Crystal  Space group  System  Functional  Remark  Result
W3MoB8  P3m1  Zr substituting for W (site 2 of 3), 8.33% Zr  DFT (PBE)  doubtful: the average over energy may be far from the value at the Fermi level itself, and can even change the other way  density of states N(E) averaged over approximately E_F ± 0.4 eV 0.278 states/eV per atom
(110)-oriented V₂CrFe surface  P4/mmm  4.0-Å-thick slab  DFT (PBE)  doubtful  density of states N(E) averaged over approximately E_F ± 0.2 eV 1.482 states/eV per atom
SnPtSe4  -  sheet  DFT (PBEsol)  -  conduction band minimum below the vacuum level 4.66 eV
Hf2Ti2CN  Cmmm  (010) surface, 11.4 Å film  DFT (PBE)  -  specific surface energy 2.40 J m⁻²
In₄N₃Cl₃  Cm  -  PET-OMat-S (machine-learned potential)  -  formation energy from the elements -0.21 eV atom⁻¹
Fe₉Co₇  Pm3̄m  -  DFT (PBEsol)  -  density of states N(E) averaged over approximately E_F ± 0.4 eV 0.692 states/eV per atom; spin polarization around the Fermi energy -44.71 %; largest on-site spin moment 2.675 Bohr magnetons
MoSTe  P3̄m1  nanosheet, 3-layer stack  PBE+D3(BJ)  doubtful  conduction band minimum below the vacuum level 3.54 eV
Al₈P₇As  R3m  neutral vacant aluminum site (Va_Al) (site 5 of 8), 48 atoms per supercell, pure elements as reference  MACE-MPA-0 (machine-learned potential)  -  ΔE_f 3.97 eV
Ge₅Si  P2₁  neutral vacant germanium site (Va_Ge) (site 2 of 4), Ge-rich limit, 24-atom supercell  PET-OMat-S (machine-learned potential)  -  ΔE_f 2.67 eV
CdI2-type FeBr₂  P3̄m1  nanosheet, 2-layer stack  RPBE  -  density of states N(E) averaged over approximately E_F ± 0.2 eV 0.858 states/eV per atom; spin polarization around the Fermi energy -100 %; largest on-site spin moment 3.402 Bohr magnetons
La4Se3S  Pm-3m  I substituting for S, 1 in 4  MACE-MPA-0 (machine-learned potential)  -  ΔE_sub 1.93 eV
GaAlAs2  Pmn21  -  DFT-LDA  -  calculated VBM–CBM gap 1.23 eV
(010)-oriented Ge₂N₂O surface  Cmc2₁  5.8-Å-thick slab  DFT (PBEsol)  -  E_vac − E_VBM 6.45 eV
In₃Ga₂P₅  I4̄m2  -  PET-OMAD-S (machine-learned potential)  -  bulk modulus K 70 GPa
NaMnO2  P-1  neutral Na vacancy, 24-atom cell  DFT (PBE)  -  total spin magnetic moment of the cell 1 Bohr magnetons; largest on-site spin moment 3.765 Bohr magnetons
ZnGaPS  R3m  -  DFT (PBEsol)  -  atomic volume 19.7 Å³/atom
(100)-oriented WRuO₄ surface  P4̄2₁m  4.8-Å-thick slab  PET-OMat-S (machine-learned potential)  -  specific surface energy 1.45 J m⁻²
InGa₄Al₃Sb₆As₂  Pm  neutral vacant antimony site (Va_Sb) (site 6 of 6), 32 atoms per supercell, pure elements as reference  r2SCAN meta-GGA  -  ΔE_f 3.30 eV
MgSnN2  R3m  (11-20) surface, 6.8 Å film  PET-OMAD-S (machine-learned potential)  -  specific surface energy 1.42 J m⁻²
C14 Mg2Y  P63/mmc  neutral Mg vacancy (site 1 of 2), 36-atom cell  r2SCAN meta-GGA  -  density of states N(E) averaged over approximately E_F ± 0.4 eV 0.973 states/eV per atom
In₂Ga₂SSe₃  Cm  nanosheet, 1 layer thick  HSE06@PBE  -  calculated VBM–CBM gap 2.51 eV
InTe  C2/m  (110) surface, 16.6 Å film  WC  -  E_vac − E_VBM 4.97 eV
diaspore (HAlO2)  Pnma  (110) surface, 6.9 Å film  DFT (PBE)  -  conduction band minimum below the vacuum level 2.79 eV
SnGeSeTe  R3m  neutral tin antisite on the germanium site (Sn_Ge), 28 atoms per supercell, pure elements as reference  RPBE  doubtful: it includes the strain energy of another functional's geometry  ΔE_f 0.02 eV